Relaxed structures from a DFT study of a neutral S atom on Si's site in clean Si(001)-2×1, with its top layer of As

They can include metastable forms and reference structures, such as a clean host or a free molecule. Learned potentials proposed many of the starting structures, and made any amorphous part.

A slab (As16H32SSi207), relaxed in r2SCAN+rVV10 with the first 64 atoms held:
256
Lattice="15.3748 0 0 0 15.3748 0 0 0 32.5" pbc="T T F"
H 1.133 1.922 6
H 2.711 1.922 6
H 4.977 1.922 6
H 6.554 1.922 6
H 8.82 1.922 6
H 10.398 1.922 6
H 12.664 1.922 6
H 14.242 1.922 6
H 1.133 5.766 6
H 2.711 5.766 6
H 4.977 5.766 6
H 6.554 5.766 6
H 8.82 5.766 6
H 10.398 5.766 6
H 12.664 5.766 6
H 14.242 5.766 6
H 1.133 9.609 6
H 2.711 9.609 6
H 4.977 9.609 6
H 6.554 9.609 6
H 8.82 9.609 6
H 10.398 9.609 6
H 12.664 9.609 6
H 14.242 9.609 6
H 1.133 13.453 6
H 2.711 13.453 6
H 4.977 13.453 6
H 6.554 13.453 6
H 8.82 13.453 6
H 10.398 13.453 6
H 12.664 13.453 6
H 14.242 13.453 6
Si 0 1.922 6.968
Si 3.844 1.922 6.968
Si 7.687 1.922 6.968
Si 11.531 1.922 6.968
Si 0 5.766 6.968
Si 3.844 5.766 6.968
Si 7.687 5.766 6.968
Si 11.531 5.766 6.968
Si 0 9.609 6.968
Si 3.844 9.609 6.968
Si 7.687 9.609 6.968
Si 11.531 9.609 6.968
Si 0 13.453 6.968
Si 3.844 13.453 6.968
Si 7.687 13.453 6.968
Si 11.531 13.453 6.968
Si 0 0 8.327
Si 3.844 0 8.327
Si 7.687 0 8.327
Si 11.531 0 8.327
Si 0 3.844 8.327
Si 3.844 3.844 8.327
Si 7.687 3.844 8.327
Si 11.531 3.844 8.327
Si 0 7.687 8.327
Si 3.844 7.687 8.327
Si 7.687 7.687 8.327
Si 11.531 7.687 8.327
Si 0 11.531 8.327
Si 3.844 11.531 8.327
Si 7.687 11.531 8.327
Si 11.531 11.531 8.327
Si 1.921 -0.001 9.682
Si 5.766 0 9.688
Si 9.61 0 9.68
Si 13.453 0.001 9.688
Si 1.922 3.844 9.68
Si 5.766 3.844 9.688
Si 9.609 3.844 9.68
Si 13.453 3.844 9.688
Si 1.922 7.687 9.68
Si 5.766 7.687 9.688
Si 9.609 7.687 9.68
Si 13.453 7.687 9.688
Si 1.921 11.532 9.681
Si 5.766 11.531 9.688
Si 9.61 11.531 9.68
Si 13.453 11.53 9.688
Si 1.921 1.922 11.036
Si 5.766 1.922 11.05
Si 9.61 1.922 11.034
Si 1.921 5.766 11.036
Si 5.766 5.766 11.05
Si 9.61 5.766 11.034
Si 13.453 5.766 11.05
Si 1.921 9.609 11.035
Si 5.766 9.609 11.05
Si 9.61 9.609 11.034
Si 1.918 13.453 11.039
Si 9.61 13.453 11.035
Si 13.452 13.453 11.048
Si 13.453 1.923 11.05
Si 13.454 9.609 11.05
Si 5.766 13.453 11.05
Si 0.008 1.923 12.403
Si 3.835 1.922 12.4
Si 7.698 1.922 12.4
Si 11.523 1.923 12.401
Si 0.008 5.766 12.402
Si 3.835 5.766 12.4
Si 7.698 5.766 12.4
Si 11.522 5.766 12.401
Si 0.009 9.608 12.403
Si 3.835 9.609 12.4
Si 7.698 9.609 12.4
Si 11.523 9.608 12.401
Si 0.002 13.453 12.405
Si 3.835 13.453 12.401
Si 7.698 13.453 12.4
Si 11.524 13.453 12.401
Si 0.008 0.002 13.763
Si 3.831 0.001 13.758
Si 7.705 0 13.759
Si 11.519 0 13.759
Si 0.012 3.846 13.764
Si 3.829 3.844 13.759
Si 7.703 3.844 13.759
Si 11.518 3.845 13.761
Si 0.012 7.686 13.764
Si 3.829 7.687 13.759
Si 7.703 7.687 13.759
Si 11.518 7.687 13.761
Si 0.008 11.529 13.763
Si 3.831 11.53 13.759
Si 7.705 11.531 13.759
Si 11.519 11.531 13.759
Si 5.769 0 15.087
Si 9.613 -0.001 15.147
Si 13.448 0.008 15.098
Si 1.922 3.845 15.148
Si 5.767 3.844 15.087
Si 9.611 3.844 15.149
Si 13.45 3.847 15.095
Si 1.922 7.687 15.149
Si 5.767 7.688 15.087
Si 9.611 7.687 15.149
Si 13.45 7.685 15.095
Si 1.92 11.533 15.144
Si 5.768 11.531 15.087
Si 9.613 11.532 15.147
Si 13.448 11.522 15.098
Si 1.92 15.372 15.143
Si 5.767 1.922 16.432
Si 5.765 5.766 16.433
Si 13.448 5.766 16.448
Si 5.768 9.609 16.433
Si 5.773 13.453 16.433
Si 13.46 13.453 16.432
Si 1.914 1.917 16.51
Si 9.613 1.921 16.518
Si 13.441 1.933 16.452
Si 1.922 5.766 16.523
Si 9.61 5.766 16.521
Si 1.916 9.613 16.512
Si 9.614 9.61 16.519
Si 13.441 9.598 16.453
Si 1.933 13.453 16.517
Si 9.616 13.453 16.519
Si 3.881 1.909 17.819
Si 7.65 1.915 17.829
Si 15.329 1.924 17.838
Si 3.892 5.766 17.838
Si 7.643 5.766 17.834
Si 15.33 5.766 17.841
Si 3.882 9.62 17.822
Si 7.65 9.616 17.83
Si 15.33 9.607 17.839
Si 3.9 13.452 17.838
Si 7.649 13.452 17.834
Si 11.586 13.453 17.831
Si 15.342 13.453 17.828
Si 11.561 1.939 17.861
Si 11.567 5.767 17.852
Si 11.561 9.593 17.863
Si 3.922 0.001 19.195
Si 11.61 -0.001 19.191
Si 3.889 3.825 19.174
Si 7.625 3.838 19.183
Si 15.302 3.845 19.2
Si 11.564 3.867 19.239
Si 3.892 7.704 19.179
Si 7.624 7.694 19.184
Si 11.564 7.666 19.241
Si 15.303 7.686 19.202
Si 3.925 11.529 19.198
Si 7.634 11.532 19.196
Si 11.61 11.533 19.193
Si 15.327 11.534 19.188
Si 7.633 15.373 19.193
Si 15.325 15.372 19.188
Si 1.918 3.84 20.42
Si 1.919 7.69 20.422
Si 1.937 11.532 20.418
Si 9.626 11.535 20.413
Si 1.935 15.373 20.418
Si 9.625 15.371 20.409
Si 9.565 3.865 20.482
Si 9.564 7.671 20.485
Si 5.754 3.791 20.634
Si 5.758 7.736 20.641
Si 5.781 0.003 20.686
Si 13.446 3.847 20.692
Si 13.446 7.687 20.694
Si 5.784 11.524 20.69
Si 13.474 11.537 20.672
Si 13.473 15.371 20.672
Si 1.943 1.918 21.722
Si 9.634 1.904 21.728
Si 1.927 5.765 21.72
Si 1.947 9.612 21.724
Si 9.634 9.628 21.737
Si 1.94 13.453 21.723
Si 9.628 13.455 21.716
Si 5.728 5.76 21.916
Si 9.471 5.767 21.853
Si 5.811 1.915 22.116
Si 13.481 1.911 22.084
Si 13.408 5.766 22.104
Si 5.819 9.613 22.124
Si 13.484 9.623 22.085
Si 5.788 13.453 22.089
Si 13.473 13.454 22.086
Si 0.2 1.919 23.249
Si 3.694 1.918 23.244
Si 11.394 1.892 23.24
Si 0.168 5.765 23.246
Si 3.701 5.764 23.225
S 7.642 5.763 23.171
Si 0.203 9.613 23.248
Si 3.698 9.612 23.246
Si 11.399 9.646 23.245
Si 0.196 13.453 23.249
Si 3.689 13.452 23.247
Si 7.888 13.457 23.245
Si 11.376 13.455 23.241
Si 7.929 1.864 23.291
Si 11.294 5.774 23.343
Si 7.936 9.665 23.307
As 0.666 -0.001 24.678
As 3.219 -0.001 24.674
As 0.668 3.845 24.67
As 3.225 3.847 24.662
As 10.956 3.751 24.728
As 0.669 7.685 24.67
As 3.226 7.682 24.662
As 10.979 7.791 24.737
As 0.667 11.532 24.678
As 3.22 11.531 24.675
As 8.367 11.586 24.694
As 10.92 11.554 24.68
As 8.367 15.331 24.692
As 10.92 15.359 24.677
As 8.506 3.585 24.828
As 8.536 7.982 24.873

A slab (As16H32SSi207), relaxed in r2SCAN+rVV10 with the first 64 atoms held:
256
Lattice="15.3748 0 0 0 15.3748 0 0 0 32.5" pbc="T T F"
H 1.133 1.922 6
H 2.711 1.922 6
H 4.977 1.922 6
H 6.554 1.922 6
H 8.82 1.922 6
H 10.398 1.922 6
H 12.664 1.922 6
H 14.242 1.922 6
H 1.133 5.766 6
H 2.711 5.766 6
H 4.977 5.766 6
H 6.554 5.766 6
H 8.82 5.766 6
H 10.398 5.766 6
H 12.664 5.766 6
H 14.242 5.766 6
H 1.133 9.609 6
H 2.711 9.609 6
H 4.977 9.609 6
H 6.554 9.609 6
H 8.82 9.609 6
H 10.398 9.609 6
H 12.664 9.609 6
H 14.242 9.609 6
H 1.133 13.453 6
H 2.711 13.453 6
H 4.977 13.453 6
H 6.554 13.453 6
H 8.82 13.453 6
H 10.398 13.453 6
H 12.664 13.453 6
H 14.242 13.453 6
Si 0 1.922 6.968
Si 3.844 1.922 6.968
Si 7.687 1.922 6.968
Si 11.531 1.922 6.968
Si 0 5.766 6.968
Si 3.844 5.766 6.968
Si 7.687 5.766 6.968
Si 11.531 5.766 6.968
Si 0 9.609 6.968
Si 3.844 9.609 6.968
Si 7.687 9.609 6.968
Si 11.531 9.609 6.968
Si 0 13.453 6.968
Si 3.844 13.453 6.968
Si 7.687 13.453 6.968
Si 11.531 13.453 6.968
Si 0 0 8.327
Si 3.844 0 8.327
Si 7.687 0 8.327
Si 11.531 0 8.327
Si 0 3.844 8.327
Si 3.844 3.844 8.327
Si 7.687 3.844 8.327
Si 11.531 3.844 8.327
Si 0 7.687 8.327
Si 3.844 7.687 8.327
Si 7.687 7.687 8.327
Si 11.531 7.687 8.327
Si 0 11.531 8.327
Si 3.844 11.531 8.327
Si 7.687 11.531 8.327
Si 11.531 11.531 8.327
Si 1.921 -0.001 9.682
Si 5.766 0 9.689
Si 9.61 0 9.68
Si 13.453 0 9.689
Si 1.922 3.844 9.681
Si 5.766 3.844 9.688
Si 9.609 3.844 9.68
Si 13.453 3.844 9.688
Si 1.922 7.688 9.68
Si 5.766 7.688 9.688
Si 9.609 7.688 9.679
Si 13.453 7.688 9.688
Si 1.921 11.532 9.681
Si 5.766 11.531 9.688
Si 9.61 11.531 9.68
Si 13.453 11.53 9.688
Si 1.921 1.922 11.036
Si 5.766 1.922 11.05
Si 9.61 1.922 11.034
Si 1.921 5.766 11.036
Si 5.766 5.766 11.05
Si 9.61 5.766 11.034
Si 13.453 5.766 11.05
Si 1.921 9.609 11.035
Si 5.766 9.609 11.05
Si 9.61 9.609 11.034
Si 1.919 13.452 11.039
Si 9.611 13.452 11.035
Si 13.452 13.452 11.048
Si 13.453 1.923 11.051
Si 13.453 9.609 11.05
Si 5.766 13.452 11.05
Si 0.008 1.923 12.403
Si 3.835 1.922 12.4
Si 7.698 1.922 12.4
Si 11.523 1.923 12.402
Si 0.008 5.767 12.402
Si 3.835 5.767 12.4
Si 7.698 5.767 12.4
Si 11.522 5.767 12.401
Si 0.009 9.608 12.402
Si 3.835 9.609 12.4
Si 7.698 9.609 12.4
Si 11.523 9.609 12.401
Si 0.002 13.45 12.405
Si 3.835 13.452 12.401
Si 7.698 13.452 12.4
Si 11.524 13.452 12.401
Si 0.008 0 13.76
Si 3.831 0 13.758
Si 7.705 -0.001 13.758
Si 11.519 0 13.758
Si 0.012 3.847 13.763
Si 3.829 3.845 13.759
Si 7.703 3.845 13.759
Si 11.518 3.846 13.76
Si 0.012 7.688 13.764
Si 3.83 7.688 13.76
Si 7.703 7.688 13.76
Si 11.518 7.688 13.761
Si 0.009 11.526 13.765
Si 3.83 11.529 13.76
Si 7.704 11.53 13.76
Si 11.519 11.53 13.761
Si 13.449 0.006 15.096
Si 1.922 3.846 15.148
Si 5.766 3.845 15.086
Si 9.611 3.846 15.148
Si 13.45 3.85 15.095
Si 1.922 7.688 15.149
Si 5.767 7.69 15.088
Si 9.61 7.69 15.149
Si 13.45 7.688 15.096
Si 1.921 11.53 15.147
Si 5.768 11.53 15.088
Si 9.613 11.531 15.149
Si 13.449 11.522 15.099
Si 1.92 15.368 15.14
Si 5.769 15.373 15.086
Si 9.613 15.372 15.146
Si 5.767 1.922 16.428
Si 13.444 1.933 16.446
Si 5.765 5.767 16.432
Si 13.448 5.77 16.447
Si 5.768 9.61 16.437
Si 5.772 13.451 16.434
Si 13.459 13.452 16.433
Si 1.911 1.915 16.504
Si 9.614 1.921 16.514
Si 1.922 5.768 16.522
Si 9.611 5.768 16.521
Si 1.92 9.61 16.521
Si 9.613 9.61 16.523
Si 13.441 9.6 16.457
Si 1.932 13.451 16.517
Si 9.615 13.452 16.52
Si 3.876 1.904 17.809
Si 7.649 1.915 17.824
Si 15.329 1.924 17.835
Si 3.892 5.768 17.837
Si 7.643 5.77 17.833
Si 15.331 5.769 17.841
Si 3.888 9.615 17.834
Si 7.649 9.618 17.836
Si 15.33 9.607 17.843
Si 3.899 13.445 17.838
Si 7.649 13.448 17.835
Si 11.585 13.451 17.832
Si 15.34 13.454 17.829
Si 11.564 1.939 17.853
Si 11.568 5.774 17.851
Si 11.561 9.596 17.868
Si 11.611 0.001 19.185
Si 15.32 0 19.189
Si 3.881 3.82 19.16
Si 7.626 3.839 19.175
Si 15.303 3.845 19.196
Si 11.572 3.868 19.226
Si 3.903 7.697 19.195
Si 7.624 7.695 19.189
Si 11.564 7.67 19.247
Si 15.305 7.687 19.206
Si 3.931 11.527 19.206
Si 7.636 11.532 19.205
Si 11.605 11.536 19.202
Si 15.328 11.536 19.19
Si 3.914 15.372 19.186
Si 7.629 15.373 19.186
Si 1.916 3.839 20.417
Si 1.922 7.689 20.426
Si 1.938 11.53 20.42
Si 9.624 11.537 20.431
Si 1.931 15.371 20.416
Si 9.624 15.372 20.397
Si 9.574 3.874 20.463
Si 9.561 7.691 20.49
Si 5.744 3.78 20.613
Si 13.467 0.002 20.675
Si 13.448 3.852 20.686
Si 5.773 7.726 20.667
Si 13.448 7.692 20.7
Si 5.789 11.515 20.703
Si 13.475 11.542 20.674
Si 5.772 15.367 20.672
Si 1.933 1.917 21.719
Si 9.63 1.912 21.705
Si 1.93 5.761 21.72
Si 1.953 9.611 21.728
Si 1.938 13.451 21.724
Si 9.624 13.469 21.719
Si 9.494 5.773 21.834
Si 9.631 9.636 21.765
Si 5.724 5.723 21.919
Si 5.783 1.906 22.089
Si 13.471 1.923 22.085
Si 13.413 5.764 22.103
Si 5.843 9.608 22.149
Si 13.486 9.632 22.088
Si 5.786 13.455 22.088
Si 13.469 13.46 22.089
Si 0.192 1.919 23.249
Si 3.681 1.914 23.242
Si 7.9 1.871 23.238
Si 11.373 1.911 23.233
S 7.667 5.72 23.157
Si 0.171 5.764 23.246
Si 3.7 5.756 23.232
Si 0.206 9.613 23.249
Si 3.707 9.609 23.247
Si 0.193 13.452 23.249
Si 3.687 13.451 23.247
Si 7.883 13.487 23.248
Si 11.372 13.467 23.245
Si 11.301 5.819 23.339
Si 11.409 9.658 23.259
Si 7.955 9.659 23.361
As 0.661 -0.001 24.677
As 8.36 0.001 24.686
As 10.912 0.009 24.674
As 8.408 3.694 24.702
As 0.664 3.843 24.672
As 3.22 3.84 24.665
As 10.88 3.792 24.694
As 0.672 7.684 24.67
As 3.23 7.679 24.663
As 0.669 11.532 24.679
As 3.222 11.53 24.675
As 8.362 11.619 24.698
As 10.915 11.572 24.687
As 3.214 15.373 24.674
As 11.03 7.814 24.758
As 8.61 8.084 25.003

A slab (As16H32SSi207), relaxed in r2SCAN+rVV10 with the first 64 atoms held:
256
Lattice="15.3748 0 0 0 15.3748 0 0 0 32.5" pbc="T T F"
H 1.133 1.922 6
H 2.711 1.922 6
H 4.977 1.922 6
H 6.554 1.922 6
H 8.82 1.922 6
H 10.398 1.922 6
H 12.664 1.922 6
H 14.242 1.922 6
H 1.133 5.766 6
H 2.711 5.766 6
H 4.977 5.766 6
H 6.554 5.766 6
H 8.82 5.766 6
H 10.398 5.766 6
H 12.664 5.766 6
H 14.242 5.766 6
H 1.133 9.609 6
H 2.711 9.609 6
H 4.977 9.609 6
H 6.554 9.609 6
H 8.82 9.609 6
H 10.398 9.609 6
H 12.664 9.609 6
H 14.242 9.609 6
H 1.133 13.453 6
H 2.711 13.453 6
H 4.977 13.453 6
H 6.554 13.453 6
H 8.82 13.453 6
H 10.398 13.453 6
H 12.664 13.453 6
H 14.242 13.453 6
Si 0 1.922 6.968
Si 3.844 1.922 6.968
Si 7.687 1.922 6.968
Si 11.531 1.922 6.968
Si 0 5.766 6.968
Si 3.844 5.766 6.968
Si 7.687 5.766 6.968
Si 11.531 5.766 6.968
Si 0 9.609 6.968
Si 3.844 9.609 6.968
Si 7.687 9.609 6.968
Si 11.531 9.609 6.968
Si 0 13.453 6.968
Si 3.844 13.453 6.968
Si 7.687 13.453 6.968
Si 11.531 13.453 6.968
Si 0 0 8.327
Si 3.844 0 8.327
Si 7.687 0 8.327
Si 11.531 0 8.327
Si 0 3.844 8.327
Si 3.844 3.844 8.327
Si 7.687 3.844 8.327
Si 11.531 3.844 8.327
Si 0 7.687 8.327
Si 3.844 7.687 8.327
Si 7.687 7.687 8.327
Si 11.531 7.687 8.327
Si 0 11.531 8.327
Si 3.844 11.531 8.327
Si 7.687 11.531 8.327
Si 11.531 11.531 8.327
Si 1.921 -0.001 9.681
Si 5.766 0 9.688
Si 9.61 0 9.68
Si 13.453 0.001 9.688
Si 1.922 3.844 9.68
Si 5.766 3.844 9.688
Si 9.609 3.844 9.68
Si 13.453 3.844 9.688
Si 1.922 7.687 9.68
Si 5.766 7.687 9.688
Si 9.609 7.687 9.68
Si 13.453 7.687 9.688
Si 1.921 11.532 9.682
Si 5.766 11.531 9.688
Si 9.61 11.531 9.68
Si 13.453 11.53 9.688
Si 1.921 1.922 11.035
Si 5.766 1.922 11.05
Si 9.61 1.922 11.034
Si 1.921 5.765 11.036
Si 5.766 5.765 11.05
Si 9.61 5.765 11.034
Si 13.453 5.765 11.05
Si 1.921 9.609 11.036
Si 5.766 9.609 11.05
Si 9.61 9.609 11.034
Si 1.918 13.453 11.039
Si 9.61 13.453 11.035
Si 13.452 13.453 11.048
Si 13.453 1.923 11.05
Si 13.454 9.609 11.051
Si 5.766 13.453 11.05
Si 0.009 1.923 12.403
Si 3.835 1.922 12.4
Si 7.698 1.922 12.4
Si 11.523 1.923 12.401
Si 0.008 5.765 12.402
Si 3.835 5.765 12.4
Si 7.698 5.765 12.4
Si 11.522 5.765 12.401
Si 0.009 9.608 12.403
Si 3.835 9.609 12.4
Si 7.698 9.609 12.4
Si 11.523 9.608 12.401
Si 0.002 13.454 12.405
Si 3.835 13.453 12.401
Si 7.698 13.453 12.4
Si 11.524 13.453 12.401
Si 0.008 0.003 13.764
Si 3.831 0.001 13.759
Si 7.704 0.001 13.759
Si 11.519 0.001 13.76
Si 0.012 3.845 13.764
Si 3.829 3.844 13.759
Si 7.703 3.844 13.759
Si 11.518 3.844 13.761
Si 0.012 7.685 13.763
Si 3.829 7.687 13.759
Si 7.703 7.687 13.759
Si 11.518 7.686 13.761
Si 0.008 11.529 13.763
Si 3.831 11.53 13.758
Si 7.705 11.531 13.759
Si 11.519 11.531 13.759
Si 5.768 0 15.087
Si 9.613 -0.001 15.147
Si 13.448 0.009 15.098
Si 1.922 3.844 15.149
Si 5.767 3.843 15.087
Si 9.611 3.844 15.149
Si 13.45 3.846 15.096
Si 1.922 7.686 15.148
Si 5.767 7.687 15.087
Si 9.611 7.687 15.149
Si 13.45 7.684 15.095
Si 1.92 11.534 15.142
Si 5.769 11.531 15.087
Si 9.613 11.532 15.147
Si 13.448 11.523 15.098
Si 1.921 15.373 15.144
Si 5.768 1.922 16.434
Si 5.765 5.765 16.433
Si 13.448 5.765 16.448
Si 5.768 9.609 16.432
Si 5.773 13.453 16.433
Si 13.46 13.453 16.432
Si 1.916 1.919 16.513
Si 9.613 1.921 16.519
Si 13.441 1.933 16.454
Si 1.922 5.765 16.523
Si 9.61 5.765 16.521
Si 1.914 9.614 16.51
Si 9.614 9.61 16.517
Si 13.442 9.598 16.452
Si 1.933 13.453 16.517
Si 9.616 13.453 16.519
Si 3.883 1.911 17.823
Si 7.65 1.914 17.831
Si 15.329 1.924 17.839
Si 3.892 5.765 17.838
Si 7.643 5.765 17.834
Si 15.33 5.765 17.841
Si 3.88 9.623 17.818
Si 7.65 9.616 17.829
Si 15.329 9.606 17.838
Si 3.9 13.454 17.838
Si 7.649 13.454 17.834
Si 11.586 13.453 17.831
Si 15.342 13.453 17.828
Si 11.561 1.938 17.863
Si 11.568 5.764 17.852
Si 11.562 9.592 17.861
Si 3.925 0.002 19.199
Si 3.893 3.827 19.18
Si 7.624 3.837 19.184
Si 15.303 3.845 19.202
Si 11.563 3.865 19.242
Si 3.888 7.707 19.173
Si 7.625 7.693 19.182
Si 11.564 7.664 19.238
Si 15.303 7.686 19.2
Si 3.922 11.531 19.195
Si 7.633 11.532 19.193
Si 11.611 11.532 19.19
Si 15.325 11.533 19.188
Si 7.634 15.373 19.197
Si 11.609 15.373 19.194
Si 15.326 15.371 19.188
Si 1.936 -0.001 20.418
Si 1.918 3.841 20.422
Si 1.918 7.691 20.42
Si 1.935 11.533 20.417
Si 9.626 11.535 20.408
Si 9.625 15.37 20.414
Si 9.563 3.859 20.485
Si 9.565 7.665 20.481
Si 5.759 3.795 20.643
Si 5.753 7.74 20.632
Si 5.784 0.007 20.691
Si 13.447 3.844 20.694
Si 13.446 7.685 20.692
Si 5.781 11.528 20.685
Si 13.473 11.535 20.672
Si 13.474 15.369 20.672
Si 1.947 1.919 21.724
Si 9.634 1.902 21.738
Si 1.927 5.766 21.72
Si 1.943 9.613 21.722
Si 9.634 9.626 21.727
Si 9.628 13.45 21.716
Si 1.94 13.453 21.723
Si 5.728 5.774 21.916
Si 9.472 5.763 21.853
Si 5.821 1.918 22.126
Si 13.484 1.907 22.085
Si 13.408 5.766 22.103
Si 5.809 9.616 22.114
Si 13.481 9.62 22.084
Si 5.787 13.452 22.089
Si 13.474 13.452 22.087
Si 0.203 1.918 23.249
Si 3.699 1.919 23.245
Si 11.4 1.886 23.244
Si 0.168 5.766 23.246
Si 3.701 5.767 23.226
S 7.644 5.773 23.171
Si 0.2 9.613 23.249
Si 3.693 9.613 23.245
Si 11.392 9.64 23.24
Si 7.887 13.446 23.245
Si 0.196 13.453 23.249
Si 3.689 13.453 23.247
Si 11.377 13.45 23.241
Si 7.938 1.865 23.311
Si 11.295 5.755 23.342
Si 7.927 9.666 23.286
As 0.667 -0.001 24.678
As 3.221 0 24.675
As 10.983 3.739 24.738
As 0.669 3.846 24.67
As 3.226 3.85 24.662
As 0.667 7.686 24.67
As 3.224 7.683 24.662
As 10.952 7.778 24.726
As 0.665 11.532 24.678
As 3.219 11.531 24.675
As 10.919 11.546 24.678
As 8.366 11.571 24.692
As 8.368 15.317 24.694
As 10.922 15.351 24.68
As 8.502 7.94 24.821
As 8.541 3.544 24.879
